We ran BLYP on the (010) surface of MnFe6Al5 [Cmmm] (18.0 Å film) (remark: doubtful: it includes the strain energy of another functional's geometry) and found that its surface energy γ is 1.37 J/m2.
When the (110) facet of intermetallic V4Cr5 [I4/mmm] (12.2 Å thick) is calculated with r2SCAN+rVV10, the surface energy γ is 3.39 J/m2.
We ran MS0 on the (11-20) facet of B5P2AsSb2 [R3m] (6.9 Å thick) (remark: doubtful: it includes the strain energy of another functional's geometry) and found that its surface energy γ is 1.24 J/m2.
When the (0001) surface of Mg4PdZn2 [R-3m] (21.6 Å film) is calculated with DFT (PBEsol), the surface energy γ is 0.80 J/m2.
We ran vdW-DF3-opt1 on the (110) surface of Ti3MoRh2 [P4/mmm] (6.6 Å film) (remark: doubtful: it includes the strain energy of another functional's geometry) and found that its surface energy γ is 2.42 J/m2.
We ran DFT (PBEsol) on the (110) facet of intermetallic TiTaMoAl [P4mm] (9.2 Å thick) and found that its surface energy γ is 2.38 J/m2.
When the (10-11) facet of intermetallic Ta6Ru7 [R-3m] (4.4 Å thick) is calculated with DFT (r2SCAN), the surface energy γ is 2.82 J/m2.
When the (11-20) facet of intermetallic VCu2 [P6/mmm] (8.3 Å thick) is calculated with MACE-MPA-0 (machine-learned potential), the surface energy γ is 1.51 J/m2.
When the (010) surface of Pb5S2Se3 [Immm] (12.1 Å film) is calculated with DFT (LDA) (remark: doubtful: it includes the strain energy of another functional's geometry), the surface energy γ is 0.36 J/m2.
When the (010) surface of CrRu2 [Pnma] (8.0 Å film) is calculated with DFT (r2SCAN) (remark: doubtful: a missing or small moment may come from starting with too little spin, or none), the surface energy γ is 2.95 J/m2.
We ran PET-OMAD-S (machine-learned potential) on the (11-20) facet of potassium lithium lutetium antimonide (KLi2LuSb2) [P-3m1] (6.9 Å thick) and found that its surface energy γ is 0.51 J/m2.
We ran DFT (LDA) on the (100) facet of β-platinum(IV) oxide (11.2 Å thick) (remark: doubtful: it includes the strain energy of another functional's geometry) and found that its surface energy γ is 2.15 J/m2.